Relaxed structures from a DFT study of Ge at the (11-23)[1-100] symmetric tilt grain boundary in hcp Ru

They can include metastable forms and reference structures, such as a clean host or a free molecule. Learned potentials proposed many of the starting structures, and made any amorphous part.

A periodic cell (GeRu155), relaxed in r2SCAN with the first 21 atoms held:
156
Lattice="7.0255 -5.8839 0 7.0255 5.8839 0 0 0 26.038" pbc="T T T"
Ru 4.684 -3.165 0
Ru 9.367 -3.165 0
Ru 7.025 2.719 0
Ru 1.209 0.243 0.578
Ru 5.892 0.243 0.578
Ru 10.576 0.243 0.578
Ru 6.915 -2.147 1.208
Ru 4.573 3.737 1.208
Ru 9.257 3.737 1.208
Ru 6.079 -4.632 1.687
Ru 3.737 1.252 1.687
Ru 8.42 1.252 1.687
Ru 7.972 -4.632 24.351
Ru 5.631 1.252 24.351
Ru 10.314 1.252 24.351
Ru 7.135 -2.147 24.83
Ru 4.794 3.737 24.83
Ru 9.478 3.737 24.83
Ru 3.475 0.243 25.46
Ru 8.159 0.243 25.46
Ru 12.842 0.243 25.46
Ru 4.518 -1.296 2.036
Ru 9.203 -1.297 2.037
Ru 6.86 4.587 2.034
Ru 8.4 -3.763 2.559
Ru 6.059 2.121 2.559
Ru 10.742 2.12 2.559
Ru 2.17 -0.341 3.082
Ru 6.853 -0.341 3.081
Ru 11.536 -0.341 3.082
Ru 6.064 -2.8 3.597
Ru 3.722 3.088 3.596
Ru 8.405 3.087 3.594
Ru 6.862 -5.287 4.077
Ru 4.521 0.593 4.079
Ru 9.204 0.594 4.078
Ru 3.727 -1.891 4.544
Ru 8.412 -1.891 4.543
Ru 6.069 3.993 4.541
Ru 2.168 1.524 5.032
Ru 6.851 1.525 5.033
Ru 11.534 1.529 5.033
Ru 1.39 -0.942 5.529
Ru 6.075 -0.944 5.53
Ru 10.759 -0.944 5.529
Ru 6.857 -3.425 6.017
Ru 4.516 2.454 6.021
Ru 9.203 2.46 6.018
Ru 3.727 -0.023 6.514
Ru 8.411 -0.02 6.51
Ru 13.094 -0.029 6.514
Ru 4.516 -2.505 7.001
Ru 9.198 -2.503 6.998
Ru 6.859 3.379 7.003
Ru 1.392 0.899 7.482
Ru 6.073 0.901 7.484
Ru 10.758 0.895 7.488
Ru 2.165 -1.577 7.991
Ru 6.851 -1.571 7.983
Ru 11.537 -1.577 7.986
Ru 6.073 -4.038 8.477
Ru 3.733 1.842 8.469
Ru 8.422 1.842 8.468
Ru 9.208 -0.642 8.945
Ru 6.865 5.243 8.941
Ru 4.522 -0.641 8.95
Ru 8.408 -3.134 9.427
Ru 6.076 2.747 9.44
Ru 10.749 2.758 9.435
Ru 2.177 0.3 9.915
Ru 6.873 0.304 9.912
Ru 11.538 0.293 9.919
Ru 6.064 -2.193 10.457
Ru 10.737 -2.165 10.471
Ru 8.404 3.72 10.476
Ru 6.854 -4.64 10.986
Ru 9.195 1.24 11.001
Ru 4.534 1.268 10.97
Ru 3.686 -1.28 11.347
Ru 8.456 -1.322 11.338
Ru 6.055 4.609 11.331
Ru 4.571 -3.791 11.809
Ru 9.27 -3.795 11.817
Ru 6.94 2.108 11.827
Ge 5.875 -0.395 12.315
Ru 1.226 -0.305 12.367
Ru 10.595 -0.297 12.408
Ru 4.685 3.124 13.028
Ru 9.372 3.104 13.037
Ru 7.051 -2.805 13.054
Ru 8.03 -0.216 13.564
Ru 12.846 -0.232 13.6
Ru 3.393 -0.265 13.688
Ru 4.775 -3.711 14.221
Ru 9.459 -3.711 14.237
Ru 7.109 2.231 14.249
Ru 5.635 -1.205 14.677
Ru 10.292 -1.218 14.685
Ru 8.012 4.687 14.694
Ru 9.501 1.299 15.049
Ru 7.182 -4.568 15.069
Ru 4.82 1.33 15.091
Ru 3.296 -2.119 15.575
Ru 7.966 -2.092 15.552
Ru 5.613 3.79 15.578
Ru 2.499 0.365 16.131
Ru 7.186 0.372 16.09
Ru 11.864 0.358 16.093
Ru 5.635 -3.059 16.607
Ru 10.315 -3.06 16.621
Ru 7.984 2.823 16.62
Ru 4.844 -0.582 17.092
Ru 9.516 -0.584 17.09
Ru 7.175 5.3 17.096
Ru 7.967 -3.982 17.568
Ru 5.631 1.903 17.564
Ru 10.311 1.893 17.564
Ru 7.193 -1.518 18.05
Ru 2.515 -1.523 18.058
Ru 11.874 -1.518 18.057
Ru 3.289 0.943 18.55
Ru 7.966 0.948 18.544
Ru 12.651 0.948 18.544
Ru 4.847 -2.461 19.036
Ru 9.529 -2.458 19.044
Ru 7.188 3.427 19.04
Ru 0.953 0.022 19.528
Ru 5.636 0.021 19.529
Ru 10.317 0.022 19.527
Ru 7.188 -3.387 20.018
Ru 4.846 2.497 20.022
Ru 9.53 2.495 20.019
Ru 3.289 -0.912 20.509
Ru 7.971 -0.911 20.508
Ru 12.656 -0.911 20.511
Ru 2.517 1.557 21.006
Ru 7.199 1.557 21.005
Ru 11.883 1.556 21.004
Ru 5.637 -1.861 21.496
Ru 10.321 -1.86 21.5
Ru 7.979 4.022 21.497
Ru 7.188 -5.264 21.958
Ru 4.845 0.62 21.959
Ru 9.529 0.62 21.958
Ru 7.986 -2.776 22.442
Ru 5.644 3.109 22.442
Ru 10.328 3.108 22.443
Ru 2.515 -0.325 22.958
Ru 7.199 -0.324 22.958
Ru 11.883 -0.324 22.959
Ru 5.649 -3.751 23.479
Ru 3.306 2.133 23.481
Ru 7.99 2.133 23.48
Ru 4.85 -1.288 24.007
Ru 9.533 -1.288 24.007
Ru 7.192 4.596 24.007

A periodic cell (GeRu155), relaxed in r2SCAN with the first 21 atoms held:
156
Lattice="7.0255 -5.8839 0 7.0255 5.8839 0 0 0 26.038" pbc="T T T"
Ru 4.684 -3.165 0
Ru 9.367 -3.165 0
Ru 7.025 2.719 0
Ru 1.209 0.243 0.578
Ru 5.892 0.243 0.578
Ru 10.576 0.243 0.578
Ru 6.915 -2.147 1.208
Ru 4.573 3.737 1.208
Ru 9.257 3.737 1.208
Ru 6.079 -4.632 1.687
Ru 3.737 1.252 1.687
Ru 8.42 1.252 1.687
Ru 7.972 -4.632 24.351
Ru 5.631 1.252 24.351
Ru 10.314 1.252 24.351
Ru 7.135 -2.147 24.83
Ru 4.794 3.737 24.83
Ru 9.478 3.737 24.83
Ru 3.475 0.243 25.46
Ru 8.159 0.243 25.46
Ru 12.842 0.243 25.46
Ru 4.515 -1.291 2.034
Ru 9.197 -1.289 2.034
Ru 6.856 4.594 2.033
Ru 8.397 -3.757 2.558
Ru 6.055 2.127 2.56
Ru 10.738 2.127 2.559
Ru 2.16 -0.333 3.083
Ru 6.846 -0.329 3.079
Ru 11.527 -0.331 3.081
Ru 6.054 -2.784 3.593
Ru 3.712 3.1 3.596
Ru 8.396 3.104 3.595
Ru 6.85 -5.275 4.08
Ru 4.509 0.61 4.08
Ru 9.195 0.611 4.078
Ru 3.715 -1.868 4.541
Ru 8.398 -1.873 4.539
Ru 6.056 4.01 4.541
Ru 2.15 1.546 5.032
Ru 6.835 1.549 5.032
Ru 11.518 1.546 5.033
Ru 1.375 -0.924 5.529
Ru 6.056 -0.922 5.528
Ru 10.742 -0.928 5.535
Ru 6.838 -3.399 6.018
Ru 4.497 2.485 6.026
Ru 9.18 2.476 6.026
Ru 3.704 0.006 6.51
Ru 8.388 0.001 6.509
Ru 13.074 0.002 6.509
Ru 4.494 -2.474 6.999
Ru 9.183 -2.473 6.989
Ru 6.834 3.404 6.998
Ru 1.367 0.934 7.487
Ru 6.048 0.927 7.489
Ru 10.734 0.933 7.493
Ru 2.138 -1.528 7.992
Ru 6.818 -1.536 7.972
Ru 11.504 -1.536 7.98
Ru 6.045 -4.01 8.474
Ru 3.704 1.873 8.491
Ru 8.386 1.877 8.477
Ru 9.173 -0.606 8.942
Ru 6.839 5.284 8.949
Ru 4.496 -0.604 8.95
Ru 3.696 -3.093 9.42
Ru 8.364 -3.068 9.408
Ru 6.025 2.795 9.427
Ru 2.155 0.312 9.922
Ru 6.8 0.34 9.933
Ru 11.531 0.336 9.946
Ru 6.032 -2.136 10.482
Ru 10.708 -2.101 10.464
Ru 8.386 3.756 10.462
Ru 6.76 -4.636 10.954
Ru 4.481 1.281 11.006
Ru 9.196 1.304 10.978
Ru 3.702 -1.243 11.339
Ru 8.341 -1.181 11.306
Ru 6.046 4.617 11.347
Ru 4.521 -3.733 11.823
Ge 9.19 -3.719 11.763
Ru 6.911 2.14 11.809
Ru 5.905 -0.264 12.415
Ru 10.574 -0.263 12.413
Ru 1.228 -0.242 12.417
Ru 7.118 -2.768 13.044
Ru 9.325 3.152 13.001
Ru 4.782 3.154 13.121
Ru 8.154 -0.259 13.631
Ru 12.851 -0.263 13.611
Ru 3.493 -0.319 13.653
Ru 9.541 -3.772 14.179
Ru 4.83 -3.747 14.22
Ru 7.152 2.142 14.241
Ru 5.684 -1.273 14.695
Ru 10.341 -1.255 14.693
Ru 7.995 4.638 14.714
Ru 7.208 -4.609 15.067
Ru 4.888 1.258 15.06
Ru 9.562 1.278 15.056
Ru 8.033 -2.157 15.569
Ru 3.332 -2.142 15.578
Ru 5.673 3.743 15.603
Ru 2.538 0.319 16.098
Ru 7.227 0.316 16.108
Ru 11.902 0.325 16.104
Ru 5.668 -3.105 16.621
Ru 3.323 2.779 16.599
Ru 8.013 2.78 16.616
Ru 4.874 -0.623 17.096
Ru 9.555 -0.618 17.093
Ru 7.212 5.27 17.105
Ru 8.003 -4.017 17.564
Ru 5.659 1.858 17.561
Ru 10.346 1.861 17.567
Ru 2.539 -1.551 18.054
Ru 7.224 -1.555 18.051
Ru 11.901 -1.559 18.054
Ru 3.313 0.917 18.544
Ru 7.998 0.917 18.549
Ru 12.68 0.915 18.551
Ru 4.872 -2.485 19.041
Ru 9.556 -2.489 19.036
Ru 7.211 3.396 19.04
Ru 0.976 -0.007 19.531
Ru 5.661 -0.007 19.53
Ru 10.342 -0.004 19.532
Ru 7.209 -3.412 20.02
Ru 4.866 2.472 20.019
Ru 9.55 2.474 20.021
Ru 3.309 -0.933 20.509
Ru 7.991 -0.932 20.509
Ru 12.675 -0.933 20.509
Ru 2.533 1.538 21.003
Ru 7.215 1.538 21.005
Ru 11.899 1.537 21.006
Ru 5.652 -1.879 21.497
Ru 10.335 -1.878 21.496
Ru 7.993 4.005 21.497
Ru 7.2 -5.279 21.96
Ru 4.858 0.605 21.96
Ru 9.54 0.604 21.96
Ru 7.997 -2.789 22.443
Ru 5.655 3.095 22.443
Ru 10.339 3.096 22.444
Ru 2.523 -0.335 22.956
Ru 7.207 -0.335 22.958
Ru 11.89 -0.334 22.957
Ru 5.655 -3.759 23.479
Ru 3.313 2.124 23.48
Ru 7.996 2.125 23.48
Ru 4.853 -1.294 24.007
Ru 9.536 -1.294 24.007
Ru 7.195 4.591 24.007

A periodic cell (GeRu155), relaxed in r2SCAN with the first 21 atoms held:
156
Lattice="7.0255 -5.8839 0 7.0255 5.8839 0 0 0 26.038" pbc="T T T"
Ru 4.684 -3.165 0
Ru 9.367 -3.165 0
Ru 7.025 2.719 0
Ru 1.209 0.243 0.578
Ru 5.892 0.243 0.578
Ru 10.576 0.243 0.578
Ru 6.915 -2.147 1.208
Ru 4.573 3.737 1.208
Ru 9.257 3.737 1.208
Ru 6.079 -4.632 1.687
Ru 3.737 1.252 1.687
Ru 8.42 1.252 1.687
Ru 7.972 -4.632 24.351
Ru 5.631 1.252 24.351
Ru 10.314 1.252 24.351
Ru 7.135 -2.147 24.83
Ru 4.794 3.737 24.83
Ru 9.478 3.737 24.83
Ru 3.475 0.243 25.46
Ru 8.159 0.243 25.46
Ru 12.842 0.243 25.46
Ru 4.518 -1.293 2.035
Ru 9.202 -1.292 2.033
Ru 6.86 4.591 2.034
Ru 8.401 -3.762 2.563
Ru 6.059 2.127 2.56
Ru 10.742 2.126 2.558
Ru 2.168 -0.332 3.08
Ru 6.85 -0.334 3.082
Ru 11.535 -0.333 3.079
Ru 6.062 -2.788 3.597
Ru 3.721 3.096 3.596
Ru 8.404 3.097 3.593
Ru 6.862 -5.276 4.077
Ru 4.52 0.605 4.08
Ru 9.203 0.606 4.076
Ru 3.726 -1.875 4.541
Ru 8.41 -1.877 4.54
Ru 6.069 4.007 4.541
Ru 2.163 1.542 5.032
Ru 6.85 1.534 5.039
Ru 11.532 1.54 5.031
Ru 1.389 -0.936 5.533
Ru 6.071 -0.93 5.534
Ru 10.757 -0.93 5.529
Ru 6.855 -3.409 6.022
Ru 4.517 2.474 6.019
Ru 9.197 2.475 6.023
Ru 3.726 -0.006 6.506
Ru 8.407 -0.003 6.505
Ru 13.09 -0.004 6.505
Ru 4.514 -2.491 7.006
Ru 9.197 -2.484 6.997
Ru 6.857 3.399 7.006
Ru 1.39 0.925 7.49
Ru 6.078 0.921 7.49
Ru 10.755 0.921 7.481
Ru 2.166 -1.55 7.981
Ru 6.85 -1.549 7.983
Ru 11.527 -1.544 7.981
Ru 6.067 -4.016 8.485
Ru 3.72 1.871 8.475
Ru 8.417 1.861 8.487
Ru 4.527 -0.612 8.942
Ru 9.2 -0.6 8.937
Ru 6.86 5.261 8.945
Ru 3.742 -3.097 9.435
Ru 8.393 -3.134 9.407
Ru 6.038 2.791 9.432
Ru 2.166 0.309 9.924
Ru 6.862 0.341 9.935
Ru 11.534 0.314 9.934
Ru 10.783 -2.156 10.463
Ru 6.068 -2.14 10.465
Ru 8.393 3.752 10.457
Ru 9.207 1.317 10.945
Ru 6.867 -4.611 10.992
Ru 4.519 1.281 10.972
Ru 3.726 -1.261 11.336
Ge 8.393 -1.347 11.326
Ru 6.079 4.621 11.341
Ru 4.589 -3.755 11.823
Ru 9.26 -3.809 11.816
Ru 6.927 2.129 11.816
Ru 1.208 -0.283 12.436
Ru 10.549 -0.289 12.393
Ru 5.832 -0.239 12.47
Ru 7.021 -2.745 13.029
Ru 4.694 3.135 13.031
Ru 9.367 3.144 13.023
Ru 3.464 -0.244 13.608
Ru 8.113 -0.243 13.573
Ru 12.802 -0.233 13.598
Ru 4.783 -3.718 14.239
Ru 9.462 -3.737 14.228
Ru 7.126 2.164 14.232
Ru 5.635 -1.244 14.715
Ru 10.31 -1.249 14.691
Ru 7.96 4.638 14.707
Ru 9.522 1.292 15.044
Ru 7.18 -4.596 15.059
Ru 4.843 1.297 15.065
Ru 3.293 -2.127 15.583
Ru 7.989 -2.129 15.571
Ru 5.639 3.761 15.58
Ru 2.506 0.335 16.098
Ru 7.201 0.336 16.09
Ru 11.868 0.336 16.099
Ru 5.64 -3.097 16.62
Ru 10.323 -3.091 16.617
Ru 7.983 2.793 16.616
Ru 4.844 -0.606 17.098
Ru 9.525 -0.607 17.092
Ru 7.181 5.28 17.099
Ru 7.978 -4.006 17.562
Ru 5.636 1.876 17.561
Ru 10.318 1.877 17.559
Ru 2.514 -1.538 18.055
Ru 7.197 -1.538 18.052
Ru 11.882 -1.54 18.055
Ru 3.289 0.931 18.549
Ru 7.974 0.928 18.548
Ru 12.655 0.929 18.549
Ru 4.847 -2.477 19.04
Ru 9.533 -2.476 19.038
Ru 7.191 3.406 19.041
Ru 0.955 0.004 19.53
Ru 5.64 0.003 19.528
Ru 10.322 0.002 19.527
Ru 7.191 -3.402 20.018
Ru 4.85 2.481 20.019
Ru 9.533 2.482 20.019
Ru 3.291 -0.923 20.51
Ru 7.976 -0.924 20.508
Ru 12.659 -0.924 20.51
Ru 2.518 1.546 21.006
Ru 7.202 1.545 21.004
Ru 11.885 1.544 21.005
Ru 5.639 -1.871 21.498
Ru 10.323 -1.871 21.497
Ru 7.981 4.013 21.498
Ru 7.188 -5.274 21.959
Ru 4.847 0.609 21.959
Ru 9.531 0.61 21.959
Ru 7.987 -2.784 22.442
Ru 5.645 3.1 22.442
Ru 10.33 3.1 22.443
Ru 2.516 -0.33 22.958
Ru 7.2 -0.331 22.958
Ru 11.884 -0.331 22.958
Ru 5.65 -3.756 23.48
Ru 3.308 2.128 23.48
Ru 7.992 2.127 23.479
Ru 4.85 -1.292 24.007
Ru 9.533 -1.292 24.007
Ru 7.193 4.592 24.008

A periodic cell (GeRu155), relaxed in r2SCAN with the first 21 atoms held:
156
Lattice="7.0255 -5.8839 0 7.0255 5.8839 0 0 0 26.038" pbc="T T T"
Ru 4.684 -3.165 0
Ru 9.367 -3.165 0
Ru 7.025 2.719 0
Ru 1.209 0.243 0.578
Ru 5.892 0.243 0.578
Ru 10.576 0.243 0.578
Ru 6.915 -2.147 1.208
Ru 4.573 3.737 1.208
Ru 9.257 3.737 1.208
Ru 6.079 -4.632 1.687
Ru 3.737 1.252 1.687
Ru 8.42 1.252 1.687
Ru 7.972 -4.632 24.351
Ru 5.631 1.252 24.351
Ru 10.314 1.252 24.351
Ru 7.135 -2.147 24.83
Ru 4.794 3.737 24.83
Ru 9.478 3.737 24.83
Ru 3.475 0.243 25.46
Ru 8.159 0.243 25.46
Ru 12.842 0.243 25.46
Ru 4.512 -1.291 2.032
Ru 9.196 -1.291 2.034
Ru 6.854 4.593 2.031
Ru 8.395 -3.757 2.56
Ru 6.053 2.127 2.558
Ru 10.737 2.126 2.56
Ru 2.158 -0.33 3.079
Ru 6.841 -0.331 3.08
Ru 11.525 -0.332 3.081
Ru 6.05 -2.785 3.593
Ru 3.707 3.098 3.594
Ru 8.392 3.099 3.594
Ru 6.845 -5.278 4.081
Ru 4.505 0.609 4.078
Ru 9.187 0.608 4.079
Ru 3.71 -1.874 4.539
Ru 8.393 -1.876 4.544
Ru 6.05 4.01 4.539
Ru 2.145 1.543 5.035
Ru 6.829 1.544 5.03
Ru 11.512 1.542 5.032
Ru 1.367 -0.925 5.527
Ru 6.051 -0.925 5.526
Ru 10.735 -0.93 5.532
Ru 6.831 -3.404 6.017
Ru 4.489 2.483 6.021
Ru 9.172 2.48 6.017
Ru 3.697 0.002 6.506
Ru 8.379 -0.005 6.511
Ru 13.065 -0.002 6.51
Ru 4.486 -2.481 6.995
Ru 9.169 -2.479 7.007
Ru 6.826 3.4 7
Ru 1.358 0.929 7.49
Ru 6.04 0.928 7.486
Ru 10.722 0.926 7.482
Ru 2.127 -1.539 7.979
Ru 6.815 -1.539 7.982
Ru 11.493 -1.542 7.989
Ru 6.03 -4.01 8.47
Ru 3.689 1.867 8.491
Ru 8.371 1.869 8.475
Ru 4.481 -0.606 8.937
Ru 9.161 -0.614 8.944
Ru 6.828 5.289 8.946
Ru 8.357 -3.098 9.435
Ru 6.024 2.788 9.421
Ru 10.705 2.793 9.403
Ru 2.125 0.333 9.941
Ru 6.797 0.329 9.931
Ru 11.493 0.318 9.932
Ru 8.37 3.748 10.449
Ru 6.001 -2.116 10.459
Ru 10.679 -2.138 10.484
Ru 6.798 -4.64 10.964
Ru 4.465 1.303 10.995
Ru 9.185 1.29 10.982
Ru 3.681 -1.24 11.326
Ru 8.339 -1.231 11.342
Ru 6.019 4.623 11.331
Ru 4.489 -3.744 11.797
Ru 6.897 2.152 11.802
Ru 9.181 -3.745 11.87
Ru 1.194 -0.3 12.411
Ru 10.572 -0.269 12.428
Ru 5.887 -0.225 12.391
Ge 7.023 -2.777 13.021
Ru 9.318 3.141 12.982
Ru 4.726 3.141 13.055
Ru 3.475 -0.273 13.611
Ru 12.851 -0.303 13.63
Ru 8.157 -0.231 13.649
Ru 4.866 -3.748 14.168
Ru 9.555 -3.749 14.24
Ru 7.148 2.149 14.236
Ru 5.705 -1.233 14.694
Ru 10.362 -1.242 14.713
Ru 8.024 4.62 14.707
Ru 9.579 1.299 15.043
Ru 7.246 -4.644 15.077
Ru 4.86 1.289 15.058
Ru 3.367 -2.139 15.555
Ru 8.044 -2.117 15.581
Ru 5.676 3.746 15.59
Ru 2.551 0.316 16.108
Ru 7.248 0.328 16.108
Ru 11.919 0.332 16.098
Ru 5.688 -3.099 16.603
Ru 3.34 2.792 16.634
Ru 8.022 2.787 16.616
Ru 4.885 -0.616 17.094
Ru 9.565 -0.608 17.102
Ru 7.218 5.288 17.093
Ru 10.356 1.866 17.546
Ru 8.017 -4.011 17.569
Ru 5.674 1.868 17.564
Ru 2.553 -1.544 18.05
Ru 7.231 -1.542 18.057
Ru 11.919 -1.541 18.06
Ru 12.688 0.928 18.547
Ru 3.324 0.924 18.555
Ru 8.006 0.926 18.552
Ru 4.878 -2.481 19.031
Ru 9.562 -2.483 19.043
Ru 7.222 3.397 19.039
Ru 0.983 -0.002 19.529
Ru 5.669 -0.006 19.526
Ru 10.352 0.002 19.532
Ru 7.217 -3.406 20.021
Ru 4.875 2.478 20.021
Ru 9.559 2.481 20.017
Ru 3.315 -0.931 20.507
Ru 7.998 -0.927 20.513
Ru 12.683 -0.927 20.511
Ru 2.538 1.541 21.005
Ru 7.22 1.543 21.008
Ru 11.905 1.542 21.003
Ru 5.657 -1.876 21.495
Ru 10.341 -1.872 21.5
Ru 8 4.01 21.5
Ru 7.204 -5.279 21.957
Ru 4.862 0.608 21.959
Ru 9.545 0.609 21.96
Ru 8.001 -2.785 22.445
Ru 5.659 3.1 22.444
Ru 10.344 3.099 22.444
Ru 2.526 -0.332 22.958
Ru 7.21 -0.332 22.958
Ru 11.894 -0.331 22.959
Ru 5.657 -3.757 23.478
Ru 3.315 2.125 23.478
Ru 7.998 2.127 23.48
Ru 4.855 -1.292 24.006
Ru 9.539 -1.292 24.009
Ru 7.197 4.592 24.009

A periodic cell (GeRu155), relaxed in r2SCAN with the first 21 atoms held:
156
Lattice="7.0255 -5.8839 0 7.0255 5.8839 0 0 0 26.038" pbc="T T T"
Ru 4.684 -3.165 0
Ru 9.367 -3.165 0
Ru 7.025 2.719 0
Ru 1.209 0.243 0.578
Ru 5.892 0.243 0.578
Ru 10.576 0.243 0.578
Ru 6.915 -2.147 1.208
Ru 4.573 3.737 1.208
Ru 9.257 3.737 1.208
Ru 6.079 -4.632 1.687
Ru 3.737 1.252 1.687
Ru 8.42 1.252 1.687
Ru 7.972 -4.632 24.351
Ru 5.631 1.252 24.351
Ru 10.314 1.252 24.351
Ru 7.135 -2.147 24.83
Ru 4.794 3.737 24.83
Ru 9.478 3.737 24.83
Ru 3.475 0.243 25.46
Ru 8.159 0.243 25.46
Ru 12.842 0.243 25.46
Ru 4.516 -1.284 2.029
Ru 9.2 -1.285 2.032
Ru 6.861 4.595 2.036
Ru 8.402 -3.748 2.559
Ru 6.061 2.138 2.559
Ru 10.744 2.137 2.557
Ru 2.166 -0.321 3.08
Ru 6.849 -0.318 3.077
Ru 11.532 -0.321 3.08
Ru 6.061 -2.772 3.589
Ru 3.719 3.11 3.594
Ru 8.402 3.113 3.594
Ru 6.862 -5.261 4.077
Ru 4.519 0.63 4.08
Ru 9.202 0.63 4.08
Ru 3.725 -1.854 4.535
Ru 8.412 -1.854 4.54
Ru 6.069 4.029 4.535
Ru 2.164 1.564 5.039
Ru 6.846 1.557 5.04
Ru 11.531 1.566 5.028
Ru 1.391 -0.904 5.533
Ru 6.072 -0.905 5.531
Ru 10.758 -0.901 5.525
Ru 6.863 -3.377 6.003
Ru 4.514 2.503 6.015
Ru 9.194 2.507 6.02
Ru 3.723 0.024 6.516
Ru 8.406 0.027 6.513
Ru 13.096 0.031 6.502
Ru 4.502 -2.438 6.985
Ru 9.202 -2.448 6.991
Ru 6.854 3.441 7.004
Ru 1.393 0.959 7.503
Ru 6.073 0.958 7.492
Ru 10.757 0.961 7.481
Ru 2.168 -1.502 8.003
Ru 6.843 -1.51 7.986
Ru 11.538 -1.506 7.977
Ru 6.064 -3.967 8.415
Ru 3.721 1.907 8.48
Ru 8.415 1.918 8.488
Ru 9.218 -0.55 8.947
Ru 6.868 5.282 8.932
Ru 4.492 -0.565 8.95
Ru 3.725 -3.071 9.427
Ru 8.427 -3.026 9.396
Ru 6.058 2.828 9.427
Ru 11.519 0.349 9.931
Ru 6.859 0.39 9.928
Ru 2.158 0.374 9.995
Ru 6.04 -2.051 10.425
Ru 10.775 -2.08 10.432
Ru 8.405 3.795 10.492
Ge 6.831 -4.517 10.807
Ru 4.532 1.314 10.978
Ru 9.198 1.326 10.984
Ru 8.393 -1.215 11.344
Ru 3.752 -1.261 11.352
Ru 6.107 4.666 11.406
Ru 4.621 -3.73 11.813
Ru 9.356 -3.587 11.842
Ru 6.912 2.197 11.825
Ru 5.916 -0.256 12.408
Ru 10.55 -0.219 12.462
Ru 1.023 0.118 12.56
Ru 7.058 -2.863 13.024
Ru 4.61 3.122 12.969
Ru 9.412 3.098 13.055
Ru 3.366 -0.315 13.608
Ru 12.756 -0.377 13.721
Ru 8.12 -0.342 13.676
Ru 4.792 -3.797 14.23
Ru 7.153 2.096 14.225
Ru 9.466 -3.799 14.255
Ru 5.656 -1.301 14.671
Ru 10.307 -1.29 14.726
Ru 7.999 4.604 14.682
Ru 4.843 1.203 15.029
Ru 7.175 -4.685 15.076
Ru 9.525 1.235 15.056
Ru 3.305 -2.179 15.569
Ru 7.968 -2.192 15.586
Ru 5.629 3.682 15.574
Ru 2.508 0.277 16.128
Ru 7.187 0.281 16.118
Ru 11.869 0.276 16.135
Ru 5.636 -3.137 16.617
Ru 3.309 2.735 16.613
Ru 7.983 2.742 16.618
Ru 9.519 -0.655 17.11
Ru 4.843 -0.647 17.084
Ru 7.184 5.228 17.093
Ru 7.975 -4.059 17.569
Ru 5.634 1.829 17.564
Ru 10.315 1.829 17.565
Ru 2.516 -1.589 18.056
Ru 7.195 -1.586 18.061
Ru 11.884 -1.584 18.061
Ru 3.293 0.886 18.556
Ru 7.974 0.889 18.553
Ru 12.662 0.888 18.555
Ru 4.848 -2.516 19.038
Ru 9.535 -2.514 19.042
Ru 7.191 3.366 19.041
Ru 0.957 -0.031 19.532
Ru 5.638 -0.031 19.531
Ru 10.324 -0.032 19.533
Ru 7.192 -3.435 20.023
Ru 4.851 2.449 20.022
Ru 9.533 2.449 20.022
Ru 3.292 -0.954 20.512
Ru 7.977 -0.954 20.512
Ru 12.661 -0.954 20.512
Ru 2.517 1.518 21.007
Ru 7.201 1.517 21.006
Ru 11.885 1.52 21.006
Ru 5.64 -1.895 21.497
Ru 10.324 -1.897 21.496
Ru 7.982 3.988 21.497
Ru 7.189 -5.296 21.963
Ru 4.847 0.588 21.962
Ru 9.531 0.589 21.963
Ru 7.987 -2.799 22.445
Ru 5.645 3.085 22.444
Ru 10.33 3.085 22.444
Ru 2.515 -0.344 22.959
Ru 7.199 -0.343 22.96
Ru 11.882 -0.344 22.958
Ru 5.651 -3.767 23.482
Ru 3.31 2.116 23.481
Ru 7.993 2.117 23.48
Ru 4.849 -1.299 24.005
Ru 9.533 -1.299 24.006
Ru 7.191 4.585 24.005
